First-principles data

Calculations on the reaction Si-O + NH3 → Si-NH2 + H-O of one molecule with one Si-O bond in low-density amorphous SiO2 (lowest value found among bonds of this type) with rev-vdW-DF2 on r2SCAN+rVV10 geometries (remark: barely checked against measurements; the glass is a bond-switching model; probably about 0.2 eV too low, to judge by coupled cluster on molecules) yield a relative TS energy ΔETS (w.r.t. the gas-phase reactant and guest-free glass) of 0.58 eV.
With rev-vdW-DF2 on r2SCAN+rVV10 geometries, we obtain for the reaction Ta-O + HBr → Ta-Br + H-O of one molecule with one Ta-O bond in amorphous Ta2O5 network (single site chosen for a low-energy TS and product: bond length 1.9 Å, Ta under attack bound to 5 O, departing O bound to 2 Ta with a bond angle of 147°) (remark: barely checked against measurements; a learned potential made the glass; probably about 0.2 eV too low, to judge by coupled cluster on molecules; the search is unsure in glasses with a metal; the attacked bond doesn't fully break) a relative TS energy ΔETS (w.r.t. the gas-phase reactant and guest-free glass) of 0.74 eV and a transition-state energy above the molecule's lowest state beside the bond of 0.23 eV.
With HSE06-D3(BJ)//r2SCAN+rVV10 with a ωB97M-V cluster correction, we obtain for the etch step (*Si)2(*SiH)Si(NH2) + HBr(g) → (*Si)2SiBr(NH2) + *SiH2 (HBr breaking the Si-Si dimer bond) on Si(100)-(2×1) saturated with coadsorbed NH2 and H (one of each per dimer, NH2 in a same-side arrangement along the row) (computational cell spanning 1.18 nm² in the surface plane) (remark: r2SCAN+rVV10 missed its lab check on barriers; a higher saddle may lie on the way) an energy of the transition state with respect to the infinitely separated reactants of 0.65 eV and a reverse barrier of 1.89 eV.
With r2SCAN+rVV10, we obtain for the reaction In-O + H2 → In-H + H-O of one molecule with one In-O bond in amorphous InGaZnO4 (lowest found in a search over such bonds) (remark: barely checked against measurements; a learned potential made the glass; probably about 0.2 eV too low, to judge by coupled cluster on molecules; the search is unsure in glasses with a metal; reducing the cations instead may be far more favourable; includes a lasting rearrangement of the glass) a relative TS energy ΔETS (w.r.t. the gas-phase reactant and guest-free glass) of 0.54 eV.
Calculations on the reaction Si-Si + HCl → Si-Cl + H-Si of one molecule with one Si-Si bond in glassy SiO_x at x = 1.75 (Si40O70 structural model) (one typical site, d(Si–Si) = 2.38 Å, attacked Si bound to 3 O + 1 Si, leaving Si to 3 O + 1 Si, ∠(attacked–leaving–neighbor) = 107°, 108°, 118°) with r2SCAN on r2SCAN+rVV10 geometries (remark: barely checked against measurements; the glass is a bond-switching model; other bonds change too; probably about 0.2 eV too low, to judge by coupled cluster on molecules) yield a relative TS energy ΔETS (w.r.t. the gas-phase reactant and guest-free glass) of 1.75 eV and a transition-state energy above the molecule's lowest state beside the bond of 1.56 eV.
Calculations on the reaction Si-O + HCl → Si-Cl + H-O of one molecule with one Si-O bond in BSG dielectric containing four boron atoms per 15 silicon atoms (represented by Si30B8O72) (3 typical bonds, averaged) with rev-vdW-DF2 on r2SCAN+rVV10 geometries (remark: barely checked against measurements; the glass is a bond-switching model; probably about 0.2 eV too low, to judge by coupled cluster on molecules) yield a relative TS energy ΔETS (w.r.t. the gas-phase reactant and guest-free glass) of 1.49 eV and a transition-state energy above the molecule's lowest state beside the bond of 1.53 eV.
With r2SCAN+rVV10, we obtain for the reaction Si-O + H2 → Si-H + H-O of one molecule with one Si-O bond in amorphous MgSiO3 network (lowest value found among bonds of this type) (remark: barely checked against measurements; a learned potential made the glass; probably about 0.2 eV too low, to judge by coupled cluster on molecules; the search is unsure in glasses with a metal) a relative TS energy ΔETS (w.r.t. the gas-phase reactant and guest-free glass) of 1.60 eV.
Calculations on the reaction Ge-Ge + H2S → Ge-SH + H-Ge of one molecule with one Ge-Ge bond in amorphous GeSe (at one 2.72 Å bond picked as typical, with the attacked Ge bonded to 2 Se and 1 Ge, and the leaving Ge to 2 Se and 2 Ge at angles of 114°, 115° and 127° to the bond) with r2SCAN+rVV10 (remark: barely checked against measurements; a learned potential made the glass; probably about 0.2 eV too low, to judge by coupled cluster on molecules; includes a lasting rearrangement of the glass) yield a relative TS energy ΔETS (w.r.t. the gas-phase reactant and guest-free glass) of 1.21 eV.
With rev-vdW-DF2 on r2SCAN+rVV10 geometries, we obtain for the reaction Ga-O + NH3 → Ga-NH2 + H-O of one molecule with one Ga-O bond in amorphous Ga2O3 network (representative scissile bond of 1.88 Å, attacked Ga center 4-fold coordinated by O, departing O 3-fold by Ga, angled 123° and 136° from that bond) (remark: barely checked against measurements; a learned potential made the glass; other bonds change too; probably about 0.2 eV too low, to judge by coupled cluster on molecules; the search is unsure in glasses with a metal; the attacked bond doesn't fully break) a relative TS energy ΔETS (w.r.t. the gas-phase reactant and guest-free glass) of 2.14 eV.
With PBE0-D3(BJ) on r2SCAN+rVV10 geometries, we obtain for the reaction Si-H + NH3 → Si-NH2 + H2 of one molecule with one Si-H bond in amorphous Si:H at 10 at.% H concentration (cell composition H12Si108) (at one representative 1.5 Å bond, attacked Si with bond lengths Si–H 1.50 Å and Si–Si 2.30, 2.32 and 2.32 Å, leaving H bonded to 1 Si) (remark: barely checked against measurements; a learned potential made the glass; some cells of the glass have a lower form; probably about 0.2 eV too low, to judge by coupled cluster on molecules; the highest of 2 saddles) a relative TS energy ΔETS (w.r.t. the gas-phase reactant and guest-free glass) of 1.03 eV.
Calculations on the reaction Zn-O + H2 → Zn-H + H-O of one molecule with one Zn-O bond in amorphous Zn2SiO4 network (at one 2.01 Å Zn–O bond chosen for a low-energy product, with the attacked Zn bonded to 5 O and the leaving O bonded to 1 Si and 2 Zn at 95° and 140° to the bond) with r2SCAN+rVV10 (remark: barely checked against measurements; a learned potential made the glass; other bonds change too; probably about 0.2 eV too low, to judge by coupled cluster on molecules; the search is unsure in glasses with a metal; reducing the cations instead may be far more favourable) yield a relative TS energy ΔETS (w.r.t. the gas-phase reactant and guest-free glass) of 1.02 eV and a transition-state energy above the molecule's lowest state beside the bond of 1.15 eV.
Calculations on the reaction Si-CH3 + HBr → Si-Br + CH4 of one molecule with one Si-CH3 bond in Si30C10O55H30 supercell representing OSG (SiCOH) with 1 terminal methyl per 3 Si (3 typical bonds, averaged) with r2SCAN+rVV10 (remark: barely checked against measurements; the glass is a bond-switching model; probably about 0.2 eV too low, to judge by coupled cluster on molecules) yield a relative TS energy ΔETS (w.r.t. the gas-phase reactant and guest-free glass) of 1.70 eV and a transition-state energy above the molecule's lowest state beside the bond of 1.80 eV.
Calculations on the reaction Sn-O + H2O → Sn-OH + H-O of one molecule with one Sn-O bond in amorphous ZnSnO3 network (at one 2.29 Å Sn–O bond chosen for a low-energy product, with the attacked Sn bonded to 6 O and the leaving O bonded to 2 Zn and 2 Sn at 97°, 102° and 133° to the bond) with r2SCAN+rVV10 (remark: barely checked against measurements; a learned potential made the glass; other bonds change too; probably about 0.2 eV too low, to judge by coupled cluster on molecules; the search is unsure in glasses with a metal; the attacked bond doesn't fully break) yield a relative TS energy ΔETS (w.r.t. the gas-phase reactant and guest-free glass) of 0.99 eV and a transition-state energy above the molecule's lowest state beside the bond of 1.59 eV.
Calculations on the ligand transfer F* + Ga(NMe2)3 → NMe2* + GaF(NMe2)2, which hands NMe2 to a top In atom (originally bonded to 3 O and 3 F) on fluorinated bixbyite In2O3(111), F areal density 3.4 × 10¹⁴ cm⁻² (simulation cell with a 1.78 nm² cross-section parallel to the surface) with rev-vdW-DF2//r2SCAN+rVV10 (remark: r2SCAN+rVV10 missed its lab check on barriers; a higher saddle may lie on the way) yield an ETS − E_separated reactants of -0.39 eV.
Calculations on the reaction Ge-Se + HBr → Ge-Br + H-Se of one molecule with one Ge-Se bond in amorphous GeSe2 (at one 2.39 Å bond picked for a low transition state, with the attacked Ge bonded to 4 Se, and the leaving Se to 2 Ge at an angle of 103° to the bond) with r2SCAN+rVV10 (remark: barely checked against measurements; a learned potential made the glass; probably about 0.2 eV too low, to judge by coupled cluster on molecules; the highest of 3 saddles; a higher saddle may lie on the way; counted from a lower form of the glass) yield a relative TS energy ΔETS (w.r.t. the gas-phase reactant and guest-free glass) of 0.19 eV.
With r2SCAN on r2SCAN+rVV10 geometries, we obtain for the reaction Al-O + NH3 → Al-NH2 + H-O of one molecule with one Al-O bond in amorphous Al3O3N network (attack at Al bearing 5 O and 1 N, one 1.86 Å bond chosen as representative, leaving O attached to 3 Al with its other bonds 129° and 140° from it) (remark: barely checked against measurements; a learned potential made the glass; other bonds change too; probably about 0.2 eV too low, to judge by coupled cluster on molecules; the search is unsure in glasses with a metal; includes a lasting rearrangement of the glass) a relative TS energy ΔETS (w.r.t. the gas-phase reactant and guest-free glass) of 3.73 eV.
With r2SCAN+rVV10, we obtain for the reaction Si-O + HBr → Si-Br + H-O of one molecule with one Si-O bond in amorphous SiO2 (OH/Si = 1/6, modeled as Si36O75H6) (for cleavage of one 1.63 Å bond selected for a low transition-state energy, where the attacked Si has 4 O neighbors and the departing O has 2 Si neighbors, with an Si–O–Si angle of 136°) (remark: barely checked against measurements; the glass is a bond-switching model; probably about 0.2 eV too low, to judge by coupled cluster on molecules) a relative TS energy ΔETS (w.r.t. the gas-phase reactant and guest-free glass) of 0.67 eV and a transition-state energy above the molecule's lowest state beside the bond of 0.92 eV.
With r2SCAN+rVV10, we obtain for the reaction Se-Se + HF → Se-F + H-Se of one molecule with one Se-Se bond in amorphous As2Se3 (at one 2.35 Å bond picked for a low transition state, with the attacked Se bonded to 1 Se and 1 As, and the leaving Se to 1 Se and 1 As at an angle of 92° to the bond) (remark: barely checked against measurements; a learned potential made the glass; other bonds change too; probably about 0.2 eV too low, to judge by coupled cluster on molecules; the highest of 2 saddles; the attacked bond doesn't fully break; a higher saddle may lie on the way) a relative TS energy ΔETS (w.r.t. the gas-phase reactant and guest-free glass) of 1.46 eV and a transition-state energy above the molecule's lowest state beside the bond of 1.91 eV.
Calculations on the reaction Nb-O + NH3 → Nb-NH2 + H-O of one molecule with one Nb-O bond in amorphous Nb2O5 network (representative scissile bond of 2.01 Å, attacked Nb center 5-fold coordinated by O, departing O 3-fold by Nb, angled 105° and 124° from that bond) with PBE0-D3(BJ) on r2SCAN+rVV10 geometries (remark: barely checked against measurements; a learned potential made the glass; other bonds change too; probably about 0.2 eV too low, to judge by coupled cluster on molecules; the search is unsure in glasses with a metal) yield a relative TS energy ΔETS (w.r.t. the gas-phase reactant and guest-free glass) of 1.65 eV.
Calculations on the reaction Ge-O + HBr → Ge-Br + H-O of one molecule with one Ge-O bond in amorphous GeO2 (at one 1.75 Å bond picked as typical, with the attacked Ge bonded to 4 O, and the leaving O to 2 Ge at an angle of 135° to the bond) with PBE0-D3(BJ) on r2SCAN+rVV10 geometries (remark: barely checked against measurements; a learned potential made the glass; other bonds change too; probably about 0.2 eV too low, to judge by coupled cluster on molecules; the highest of 2 saddles; the attacked bond doesn't fully break) yield a relative TS energy ΔETS (w.r.t. the gas-phase reactant and guest-free glass) of 0.78 eV and a transition-state energy above the molecule's lowest state beside the bond of 1.23 eV.
Calculations on the reaction Ge-S + HBr → Ge-Br + H-S of one molecule with one Ge-S bond in amorphous GeS2 network (for cleavage of one 2.21 Å bond selected for a low transition-state energy, where the attacked Ge has 4 S neighbors and the departing S has 2 Ge neighbors, with an Ge–S–Ge angle of 99°) with r2SCAN+rVV10 (remark: barely checked against measurements; a learned potential made the glass; probably about 0.2 eV too low, to judge by coupled cluster on molecules; the attacked bond doesn't fully break) yield a relative TS energy ΔETS (w.r.t. the gas-phase reactant and guest-free glass) of 0.01 eV and a transition-state energy above the molecule's lowest state beside the bond of 0.46 eV.
Calculations on the etch step Cl(g) → Cl (on its neighbour Si), with none of the surface's bonds parted (the first reaction of Cl• near the Si-Si back bond of (*Ge)(*GeCl)(*Si)SiCl) on Si0.5Ge0.5(100)-(2×1), with one Cl on each dimer atom (1.22 nm² cell) with RPBE//r2SCAN+rVV10 (remark: r2SCAN+rVV10 missed its lab check on barriers; another bond may react more easily; its electronic state is in doubt; one random arrangement of the alloy; semilocal DFT tends to lower or remove radicals' barriers; the etchant has already bound at the start; the saddle may be that of another motion; without the halogen atom's spin-orbit coupling) yield an ETS − E_separated reactants of -0.95 eV.
Calculations on the etch step (*Si)3CH + O(g) → (*Si)3C• + OH(g) (O• taking H) on 4H-SiC(000-1) with one H on each top C atom (simulation cell with a 0.98 nm² cross-section parallel to the surface) with HSE06-D3(BJ)//r2SCAN+rVV10 (remark: this method missed its lab check on barriers; on the hexagonally stacked one of this polytype's two terraces; semilocal DFT tends to lower or remove radicals' barriers) yield an ETS − E_separated reactants of -0.10 eV.
With r2SCAN+rVV10, we obtain for the reaction Si-N + HBr → Si-Br + H-N of one molecule with one Si-N bond in amorphous hydrogenated silicon-rich nitride (SiN:H) with 13 atomic percent hydrogen (simulation cell Si52N56H16) (lowest value found among bonds of this type) (remark: barely checked against measurements; the glass is a bond-switching model; probably about 0.2 eV too low, to judge by coupled cluster on molecules; the molecule may have easier ways to react; the attacked bond doesn't fully break) a relative TS energy ΔETS (w.r.t. the gas-phase reactant and guest-free glass) of -0.30 eV.